DFT results

r²SCAN+SOC run on La2SnO2S3 (space group Pnma), electrons finished: max. power factor/τ (T = 300 K) = 3.0 ×10¹⁰ W/(m K² s), max. power factor/τ (T = 600 K) = 11 ×10¹⁰ W/(m K² s), max. power factor/τ (T = 900 K) = 18 ×10¹⁰ W/(m K² s)
HSE06+SOC run on olivine-type CaMgGeO4, electrons in the conduction band finished: max. power factor/τ (T = 300 K) = 2.7 ×10¹⁰ W/(m K² s), max. power factor/τ (T = 600 K) = 7.6 ×10¹⁰ W/(m K² s), max. power factor/τ (T = 900 K) = 14 ×10¹⁰ W/(m K² s)